Within r2SCAN, an O atom (bonded to 3 In and 1 Zn; 3.17 Å from the defect) at an O vacancy (charge +2; the missing O was bonded to 2 In and 1 Zn; nearest metals Zn at 1.9 Å, In at 2.2 Å, In at 2.3 Å, In at 3.2 Å and In at 3.5 Å) in amorphous In-Ga-Zn-O (In:Ga:Zn = 10:1:1) (remark: not checked against measurements; a learned potential made the glass; without the cell's charged background, about 0.2 eV higher per unit of positive charge; with the core hole its sign may differ) is found to have an initial-state O 1s core-level shift (CLS) from the mean O binding energy in the defect-free film of 0.15 eV and an initial-state contribution to the O 1s binding energy shift, referenced to the same atom with no defect present of 0.45 eV. Within HSE06-D3(BJ)//r2SCAN+rVV10, the reaction O-H* + AlBr3 → O-AlBr2* + HBr (first ligand exchange) on hydroxylated m-HfO2(-111) with 2.3 terminal and 2.3 bridging OH per nm² (in-plane supercell area of 1.31 nm²) (remark: r2SCAN+rVV10 missed its lab check on barriers; a lower path may exist; other bonds change too; the saddle covers only part of the step; the saddle may be that of another motion) is found to have an energy barrier from the path's initial state of 1.03 eV, an energy of the transition state with respect to the infinitely separated reactants of -2.47 eV and an overall Ea (max. rise from any state to a later state, incl. desorption) of 1.33 eV. Within r2SCAN with a full core hole, the O atom (of those within 4 Å) whose 1s level changes most at an O vacancy (charge 0) in amorphous In-Ga-Zn oxide (In:Ga:Zn = 2:1:3) (remark: such values missed their lab check; a learned potential made the glass; some sites may ionize in a larger cell; some sites include a lasting rearrangement of the glass) is found to have an O K-edge XAS centroid (528–548 eV, 1 eV broadening, calibrated to the measured ZnO peak), averaged over the 4 sites bonded to 2 In and 2 Zn of 538.32 eV, a spectral center of mass of the oxygen K-edge XAS within 528–548 eV, after 1 eV broadening and alignment to the measured ZnO peak, mean over the 5 oxygen sites whose bonded neighbors are 1 indium, 1 gallium and 2 zinc of 538.57 eV, an average defect-induced shift in the oxygen K-edge absorption onset over 27 sites, each referenced to the same atom without the defect of -0.35 eV, a ΔE_onset (O K-edge XAS, same atom with defect minus without, min over 27 sites) of -1.20 eV, a change in onset energy of an atom's O K-edge absorption on introducing the defect, highest of 27 sites of 0.14 eV and a 1σ dispersion of the change in onset position of the oxygen K absorption edge over 27 sites of 0.28 eV. The reaction Zr-O + NH3 → Zr-NH2 + H-O of one molecule with one Zr-O bond in a-ZrSiO4 (single reaction site chosen for low ETS and low E_product, 1.93 Å bond, first shell of attacked Zr: 7 O, of leaving O: 2 Zr, θ(Zr–O–Zr) = 116°) was studied in transition-state theory on r2SCAN+rVV10 (remark: not checked against measurements; a learned potential made the glass; other bonds change too; the search is unsure in glasses with a metal; the attacked bond doesn't fully break; no tunnelling or back reaction), where its lg k at 400 °C (rate constant k in s⁻¹, reactant molecule already beside the bond) equals 7.4, its base-10 logarithm of the per-bond reaction rate in s⁻¹ under equilibrium with the gas phase (p = 1 bar, T = 400 °C) equals 4.5, its lg k at 900 °C (rate constant k in s⁻¹, reactant molecule already beside the bond) equals 9.7 and its base-10 logarithm of the per-bond reaction rate in s⁻¹ under equilibrium with the gas phase (p = 1 bar, T = 900 °C) equals 4.7. Within r2SCAN+rVV10, the reaction O-H* + Nb(OEt)5 → O-Nb(OEt)4* + EtOH (first ligand exchange) on hydroxylated α-Al2O3(0001) with 15.3 bridging OH per nm² (in-plane supercell area of 1.37 nm²) (remark: this method missed its lab check on barriers) is found to have a barrier height ΔE‡ referenced to the adsorbed reactant state of 0.58 eV, an energy of the transition state with respect to the infinitely separated reactants of -1.45 eV and a reverse barrier from the adsorbed products of 0.54 eV. A Ga atom (bonded to 3 O and 1 H; to 4 O without the defect; 1.56 Å from the defect) at an O vacancy with one H 2.9 Å away (charge -1; as H on metal; the missing O was bonded to 1 In and 2 Ga; the metals nearest to the vacant site are Ga at 1.4 Å, Ga at 1.6 Å, In at 2.2 Å, Ga at 2.8 Å and Ga at 3.5 Å) in amorphous In-Ga-Zn oxide (In:Ga:Zn = 2:3:1) was studied in HSE06 on r2SCAN geometries (remark: such values missed their lab check; a learned potential made the glass; metals trap two of the electrons, and in HSE06 such forms are almost never as stable as charge +1), where its ⁷¹Ga QCC (C_Q) equals -13.5 MHz. Within HSE06-D3(BJ)//r2SCAN+rVV10, the etch step *Ga + *NH2 + HBr(g) → *Ga-Br + NH3(g) (HBr turning NH2 into NH3) on slab of GaN(0001) passivated with NH2 on ¾ of its uppermost Ga atoms and NH3 on the remaining ¼ (surface area of 1.05 nm² per cell) (remark: not checked against measurements; a higher saddle may lie on the way; the polar slab has an unscreened field; the saddle covers only a later part of the step; the saddle covers only part of the step; the saddle may be that of another motion) is found to have a reverse barrier from the adsorbed products of 0.91 eV. A Ge dopant on a S site in galena (lead(II) sulfide) in Fm-3m was studied in HSE06 (remark: a lower state may be missing; this method missed its lab check on levels), where its emission FWHM at 300 K for electron capture in charge state -1 equals 0.24 eV.